Computed values

Within r2SCAN, Cd substituting for In (site 2 of 2) in In3Ga2AlAs6 in P2 (1 in 6) is found to have a lattice constant a of 5.818 Å, a lattice constant b of 5.953 Å, a lattice constant c of 9.303 Å, a mean distance from the doped site to its 4 nearest neighbours of 2.614 Å and a change in volume per atom of -0.226 %.